DFT results

Q: What does the learned potential PET-MAD, at its own relaxed structure and not DFT's give for HfTa<sub>4</sub>C<sub>3</sub>S (space group #164)?
A: The volume V after geometry optimisation with a machine-learned force field is 14.17 Å³ per atom, the ML-potential energy of formation for structures optimised with the same potential is -0.853 eV per atom and the ML-potential decomposition energy (negative if stable, all structures relaxed with the same potential) is 94 meV per atom.

Task: estimate the the learned potential PET-MAD, at its own relaxed structure and not DFT's result for CaSn<sub>2</sub>ICl<sub>5</sub> (space group #40).
Answer: volume V after geometry optimisation with a machine-learned force field 27.90 Å³ per atom, ML-potential energy of formation for structures optimised with the same potential -1.545 eV per atom and ML-potential decomposition energy (negative if stable, all structures relaxed with the same potential) 33 meV per atom

Q: What does the learned potential PET-MAD, at its own relaxed structure and not DFT's give for K<sub>2</sub>NbClF<sub>6</sub> (space group #42)?
A: The volume V after geometry optimisation with a machine-learned force field is 20.47 Å³ per atom, the ML-potential energy of formation for structures optimised with the same potential is -3.158 eV per atom and the ML-potential decomposition energy (negative if stable, all structures relaxed with the same potential) is 23 meV per atom.

Task: estimate the the learned potential PET-MAD, at its own relaxed structure and not DFT's result for SrCaLaI<sub>7</sub> (space group #12).
Answer: volume V after geometry optimisation with a machine-learned force field 70.56 Å³ per atom, ML-potential energy of formation for structures optimised with the same potential -1.800 eV per atom and ML-potential decomposition energy (negative if stable, all structures relaxed with the same potential) 56 meV per atom

Q: What does the learned potential PET-MAD, at its own relaxed structure and not DFT's give for Y3RhSi5 (space group P-62m)?
A: The volume V after geometry optimisation with a machine-learned force field is 18.51 Å³ per atom, the ML-potential energy of formation for structures optimised with the same potential is -0.723 eV per atom and the ML-potential decomposition energy (negative if stable, all structures relaxed with the same potential) is 164 meV per atom.

Q: What does the learned potential PET-OMATPES, at its own relaxed structure and not DFT's give for Fe<sub>2</sub>Tl<sub>2</sub>GeAs<sub>4</sub> (space group #132)?
A: The volume V after geometry optimisation with a machine-learned force field is 21.95 Å³ per atom, the ML-potential energy of formation for structures optimised with the same potential is 0.150 eV per atom and the ML-potential decomposition energy (negative if stable, all structures relaxed with the same potential) is 247 meV per atom.

Task: estimate the the learned potential PET-MAD, at its own relaxed structure and not DFT's result for SrAg<sub>2</sub>Zn<sub>2</sub> (space group #139).
Answer: volume V after geometry optimisation with a machine-learned force field 21.58 Å³ per atom, ML-potential energy of formation for structures optimised with the same potential -0.229 eV per atom and ML-potential decomposition energy (negative if stable, all structures relaxed with the same potential) 23 meV per atom

Q: What does the learned potential PET-OMATPES, at its own relaxed structure and not DFT's give for U2SiBiN (space group P4/nmm)?
A: The volume V after geometry optimisation with a machine-learned force field is 22.11 Å³ per atom, the ML-potential energy of formation for structures optimised with the same potential is -0.802 eV per atom and the ML-potential decomposition energy (negative if stable, all structures relaxed with the same potential) is 111 meV per atom.

Task: estimate the the learned potential PET-OMATPES, at its own relaxed structure and not DFT's result for MnIrAl (space group P63/mmc).
Answer: volume V after geometry optimisation with a machine-learned force field 14.28 Å³ per atom, ML-potential energy of formation for structures optimised with the same potential -0.676 eV per atom and ML-potential decomposition energy (negative if stable, all structures relaxed with the same potential) 51 meV per atom

Q: What does the learned potential PET-MAD, at its own relaxed structure and not DFT's give for S<sub>4</sub>Cl<sub>8</sub>O<sub>7</sub> (space group #1)?
A: The volume V after geometry optimisation with a machine-learned force field is 23.29 Å³ per atom, the ML-potential energy of formation for structures optimised with the same potential is -0.733 eV per atom and the ML-potential decomposition energy (negative if stable, all structures relaxed with the same potential) is 53 meV per atom.

Task: estimate the the learned potential PET-OMATPES, at its own relaxed structure and not DFT's result for NiGaAs (space group P4/nmm).
Answer: volume V after geometry optimisation with a machine-learned force field 15.07 Å³ per atom, ML-potential energy of formation for structures optimised with the same potential -0.143 eV per atom and ML-potential decomposition energy (negative if stable, all structures relaxed with the same potential) 237 meV per atom

Task: estimate the the learned potential PET-MAD, at its own relaxed structure and not DFT's result for KAg<sub>4</sub>F<sub>3</sub> (space group #164).
Answer: volume V after geometry optimisation with a machine-learned force field 18.42 Å³ per atom, ML-potential energy of formation for structures optimised with the same potential -1.329 eV per atom and ML-potential decomposition energy (negative if stable, all structures relaxed with the same potential) 48 meV per atom